DFT results

Compound & Space group & Case & Method & Result \\
\hline
NbTaN$_{2}$ & - & (010)-oriented film, approximately 12 Å thick, indexed in the unit cell of the ordered structure & LDA & mean density of states in a window of roughly ±0.2 eV centred on E$_{F}$ 0.429 states/eV per atom \\
CrB-type strontium monosilicide (001) & Cmcm, #63 & 6.1 Å thick & GGA-PBEsol & mean density of states in a window of roughly ±0.2 eV centred on E$_{F}$ 1.088 states/eV per atom \\
AgLi$_{2}$P (0001) & P6$_{3}$/mmc, #194 & 11.4 Å thick & GGA-PBEsol & mean density of states in a window of roughly ±0.2 eV centred on E$_{F}$ 0.086 states/eV per atom \\
GaSb (gallium(III) antimonide) & I$\bar{4}$m2, #119 & - & RPBE+D3 & mean density of states in a window of roughly ±0.2 eV centred on E$_{F}$ 0.397 states/eV per atom; average Fermi velocity 12.03 10⁵ m/s \\